Q: What does r2SCAN+D4 give for C2H6Te2 (space group C2/c, monoclinic)?
A: The energy of formation is -0.06 eV/atom.

Task: estimate the r²SCAN result for kusachiite (bismuth cuprate).
Answer: energy of formation -1.16 eV/atom

Q: What does r²SCAN give for Mg3VO6 (space group R-3)?
A: The energy of formation is -2.52 eV/atom.

Task: estimate the r2SCAN+rVV10 result for CoThI (space group P-3m1, trigonal).
Answer: energy of formation -0.72 eV/atom

Task: estimate the r²SCAN result for ThRu2Ge2 (space group I4/mmm, tetragonal).
Answer: energy of formation -0.74 eV/atom

Q: What does r²SCAN give for CaScSb (space group P4/nmm, tetragonal)?
A: The energy of formation is -0.96 eV/atom.

Task: estimate the r²SCAN result for Th4CS3 (space group Cmmm, orthorhombic).
Answer: energy of formation -1.69 eV/atom

Q: What does r²SCAN give for ordered ZnSe0.5S0.5 (space group I-42d, tetragonal)?
A: The energy of formation is -0.91 eV/atom.

Task: estimate the revTPSS result for fluorite-type PtIn2.
Answer: energy of formation -0.43 eV/atom

Q: What does r2SCAN+U+rVV10 give for GaV3O9 (space group Cc, monoclinic)?
A: The energy of formation is -2.23 eV/atom.

Task: estimate the PBEsol result for NbCoB3 (space group Cmcm, orthorhombic).
Answer: energy of formation -0.66 eV/atom

Task: estimate the r²SCAN result for ZnAl2Se2S2 (space group Imma, orthorhombic).
Answer: energy of formation -1.06 eV/atom

Q: What does r²SCAN give for Hf2ZrO (space group Cc, monoclinic)?
A: The energy of formation is -1.48 eV/atom.

Q: What does r²SCAN give for TmNi2Al3 (space group P6/mmm)?
A: The energy of formation is -0.70 eV/atom.

Q: What does r²SCAN give for Y3NiAlS7 (space group P63, hexagonal)?
A: The energy of formation is -1.85 eV/atom.

Q: What does r²SCAN give for Hf3CuSi3 (space group C2/m, monoclinic)?
A: The energy of formation is -0.77 eV/atom.

Q: What does r²SCAN give for sodium octafluoroprotactinate (space group I4/mmm, tetragonal)?
A: The energy of formation is -3.61 eV/atom.

Task: estimate the r²SCAN result for CaGeN (space group C2/m).
Answer: energy of formation -0.54 eV/atom

Q: What does r²SCAN give for Sr2OF2 (space group P-3m1, trigonal)?
A: The energy of formation is -3.68 eV/atom.

Q: What does PBEsol give for MgCoGa2 (space group P21/c, monoclinic)?
A: The energy of formation is -0.31 eV/atom.

Task: estimate the r²SCAN result for Nowotny–Juza LiCdAs.
Answer: energy of formation -0.59 eV/atom

Task: estimate the r²SCAN result for SrAg2S2 (space group P-3m1, trigonal).
Answer: energy of formation -1.06 eV/atom

Q: What does r²SCAN give for Ti3Ni4As4 (space group P-43m)?
A: The energy of formation is -0.75 eV/atom.

Task: estimate the r²SCAN result for Ti8O13 (space group R-3, rhombohedral).
Answer: energy of formation -3.19 eV/atom